Computed values

r2SCAN+rVV10 on rev-vdW-DF2 geometries gives an ordered monolayer of the phosphonic acid C10H6F17O3P (R-PO(OH)2 → RPO3H* + ½ H2, R = 1H,1H,2H,2H-perfluorodecyl) on bare Cu(111) (remark: this kind of calculation missed its lab check) a grafting density giving the lowest per-molecule energy (of 2.6, 3.04 and 3.64) of 3.64 molecules/nm².
optB88-vdW on rev-vdW-DF2 geometries gives an ordered monolayer of the thiol C11H24OS (R-SH → RS* + ½ H2, R = 11-hydroxyundecyl) on bare Co(0001) substrate (remark: this kind of calculation missed its lab check) a grafting density giving the lowest per-molecule energy (of 3.81, 4.76 and 5.44) of 5.44 molecules/nm².
optB88-vdW on rev-vdW-DF2 geometries gives an ordered monolayer of the sulfonic acid C12H26O3S (R-SO3H → RSO3* + H*, R = dodecyl, H* on a surface anion) on adsorbate-free monoclinic HfO2(001) surface (remark: this kind of calculation missed its lab check; at one density or more, includes a rearrangement of the surface) a packing density with the lower energy per molecule (2.53 vs. 3.79) of 2.53 molecules/nm².
BEEF-vdW on rev-vdW-DF2 geometries gives an ordered monolayer of the sulfonic acid C4H10O3S (R-SO3H → RSO3* + H*, R = butyl, H* on a surface anion) on bare α-Al2O3(0001) (remark: this kind of calculation missed its lab check) a grafting density giving the lowest per-molecule energy (of 2.56, 3.41 and 5.11) of 3.41 molecules/nm².
optB88-vdW on rev-vdW-DF2 geometries predicts that an ordered monolayer of the thiol C11H22S (R-SH → RS* + H*, R = undec-10-enyl, H* on a surface anion) on adsorbate-free monoclinic WO3(001) surface (remark: this kind of calculation missed its lab check; at one density or more, protons moved, so the layer isn't quite the equation's product) has a packing density with the lower energy per molecule (1.84 vs. 3.69) of 3.69 molecules/nm².
optB88-vdW on rev-vdW-DF2 geometries gives an ordered monolayer of the thiol C6H6S (R-SH → RS* + ½ H2, R = phenyl) on unfunctionalized TiN(100) (remark: this kind of calculation missed its lab check) a grafting density giving the lowest per-molecule energy (of 3.2, 3.74 and 4.48) of 3.20 molecules/nm².
r2SCAN+rVV10 on rev-vdW-DF2 geometries gives an ordered monolayer of the alcohol C8H18O (R-OH → RO* + ½ H2, R = octyl) on bare W(110) substrate (remark: this kind of calculation missed its lab check) a grafting density giving the lowest per-molecule energy (of 3.54, 4.04 and 4.72) of 3.54 molecules/nm².
BEEF-vdW on rev-vdW-DF2 geometries predicts that an ordered monolayer of the thiol C4H10S (R-SH → RS* + H*, R = butyl, H* on a surface anion) on unfunctionalized Cu2O(111) (remark: this kind of calculation missed its lab check; a non-stoichiometric surface may be more stable; at one density or more, the molecules pull a cation off the surface, and may etch it; at one density or more, includes a rearrangement of the surface) has a packing density with the lower energy per molecule (3.23 vs. 4.84) of 3.23 molecules/nm².
optB88-vdW on rev-vdW-DF2 geometries predicts that an ordered monolayer of the sulfonic acid C8H18O3S (R-SO3H → RSO3* + H*, R = octyl, H* on a surface anion) on bare anatase TiO2(101) slab (remark: this kind of calculation missed its lab check) has a grafting density giving the lowest per-molecule energy (of 2.58, 3.45 and 5.17) of 2.58 molecules/nm².
rev-vdW-DF2 predicts that an ordered monolayer of the alcohol C8H18O (R-OH → RO* + ½ H2, R = octyl) on bare Ru(0001) substrate (remark: this kind of calculation missed its lab check) has a grafting density giving the lowest per-molecule energy (of 3.97, 4.54 and 5.29) of 4.54 molecules/nm².
optB88-vdW on rev-vdW-DF2 geometries predicts that an ordered monolayer of the thiol C18H38S (R-SH → RS* + ½ H2, R = octadecyl) on bare Pt(111) substrate (remark: this kind of calculation missed its lab check) has a grafting density giving the lowest per-molecule energy (of 3.75, 4.28 and 5) of 3.75 molecules/nm².
BEEF-vdW on rev-vdW-DF2 geometries predicts that an ordered monolayer of the carboxylic acid C13H23F3O2 (R-COOH → RCOO* + ½ H2, R = 12,12,12-trifluorododecyl) on bare Mo(110) substrate (remark: this kind of calculation missed its lab check; at one density or more, a carboxylate has bent over, and binds through its carbon too) has a grafting density giving the lowest per-molecule energy (of 3.58, 4.09 and 4.77) of 3.58 molecules/nm².